Simulation summary

F/a-SiO<sub>2</sub> at 4.1 F atoms nm⁻², O atom (in C4H8O; bonded to C, and to Si of the surface) of reacted butanal (inserted into a surface Si-O bond), coverage = 0.69/nm2 | PBEsol ΔSCF on r²SCAN+rVV10 geometries (remark: its lab check passed, but had no case like this; one small patch, and a learned potential made the glass; the surface is metastable, as it has a lower form; other products may be lower) | core-level O 1s binding energy (from the vacuum level of the adsorbate-free surface, calibrated to one measured line): 538.45 eV | core-level O 1s binding-energy shift (relative to the substrate's own line): -0.33 eV